Calculated properties

crystal, case, theory, remark, result
"I-terminated Si(100)-(2×1), one I per dimer atom", "etch step (*Si)2(*SiI)SiI + Cl(g) → (*Si)2SiICl + *SiI• (Cl• breaking the Si-Si dimer bond), 1.18 nm² cell", rev-vdW-DF2//r²SCAN+rVV10, not checked against measurements; includes the strain of a crowded layer; without the halogen atom's spin-orbit coupling, adsorption energy before reaction (negative if bound) -1.08 eV
α-cristobalite SiO₂(101) with a single-silanol density of 4.9 nm⁻², "reaction O-H* + BF3 → O-BF2* + HF (first ligand exchange), 1.63 nm² cell", RPBE//r²SCAN+rVV10, not checked against measurements, "adsorption energy before reaction (negative if bound) -0.10 eV; reaction energy (from the separated reactants to the separated products) 0.22 eV; reaction energy (from the separated reactants to the adsorbed products, before desorption) -0.10 eV; desorption energy of the gaseous product 0.32 eV"
Ge(100)-(2×1):H with one H per dimer atom, "etch step (*Ge)2(*GeH)Ge• + CH3Cl(g) → (*Ge)2(*GeH)GeCl + CH3(g) (the dangling bond taking Cl from CH3Cl), 1.28 nm² cell", rev-vdW-DF2//r²SCAN+rVV10, not checked against measurements, "adsorption energy before reaction (negative if bound) -0.24 eV; reaction energy (from the separated reactants to the separated products) 0.14 eV; reaction energy (from the separated reactants to the adsorbed products, before desorption) 0.07 eV; desorption energy of the gaseous product 0.07 eV"